First-principles data

r2SCAN run on monoclinic CuCaN in C2/c finished: NN Cu–N separation = 1.82 Å, NN Ca–N separation = 2.46 Å
r2SCAN+U+rVV10 run on tetragonal MnCs3Cl6 in I4/mmm finished: NN Mn–Cl separation = 2.26 Å, NN Cs–Cl separation = 3.39 Å
r2SCAN run on monoclinic In3Ti7 in C2/m finished: distance between nearest titanium atoms = 2.82 Å, NN Ti–In separation = 2.88 Å
r2SCAN run on monoclinic SnCu2Pd6 in C2/m finished: NN Pd–Cu separation = 2.60 Å, NN Pd–Sn separation = 2.65 Å
r2SCAN run on cubic Zr2NiS4 in Fd-3m finished: NN Ni–S separation = 2.21 Å, NN Zr–S separation = 2.58 Å
r2SCAN+rVV10 run on orthorhombic SnScCuTe3 in Cmcm finished: NN Cu–Te separation = 2.60 Å, NN Sc–Te separation = 2.93 Å, NN Sn–Te separation = 3.20 Å
r2SCAN run on monoclinic Al3Ga4Mo2 in C2/m finished: NN Mo–Al separation = 2.62 Å, distance between nearest aluminum atoms = 2.64 Å, distance between nearest gallium atoms = 2.64 Å
r2SCAN+rVV10 run on monoclinic Fe4K7Te8 in Cc finished: NN Fe–Te separation = 2.49 Å, distance between nearest iron atoms = 2.57 Å, NN K–Te separation = 3.41 Å
r2SCAN+rVV10 run on trigonal Tl2S in P31m finished: NN Tl–S separation = 2.84 Å
r2SCAN run on CoMnS4 in P21/c finished: distance between nearest sulfur atoms = 2.21 Å, NN Mn–S separation = 2.26 Å, NN Co–S separation = 2.29 Å
r2SCAN run on tetragonal Al2Ir2CoMnV2 in P-4m2 finished: NN Co–Al separation = 2.54 Å, NN Ir–Al separation = 2.54 Å, NN V–Ir separation = 2.56 Å, NN V–Mn separation = 2.56 Å
r2SCAN run on orthorhombic Sn7Sc3 in Cmmm finished: distance between nearest tin atoms = 2.94 Å, NN Sc–Sn separation = 3.04 Å
r2SCAN+U run on quadruple perovskite Fe4CdCu3O12 finished: NN Cu–O separation = 1.85 Å, NN Fe–O separation = 1.99 Å, NN Cd–O separation = 2.62 Å
r2SCAN run on monoclinic NbCa2Li3O6 in C2/m finished: NN Nb–O separation = 2.00 Å, NN Li–O separation = 2.02 Å, NN Ca–O separation = 2.31 Å
r2SCAN+rVV10 run on monoclinic CeK2I2Cl4 in C2/m finished: NN Ce–Cl separation = 2.62 Å, NN Ce–I separation = 3.01 Å, NN K–Cl separation = 3.20 Å
r2SCAN+rVV10 run on rhombohedral U3LiRb3Se8 in R-3m finished: NN U–Se separation = 2.82 Å, NN Li–Se separation = 2.92 Å, NN Rb–Se separation = 3.38 Å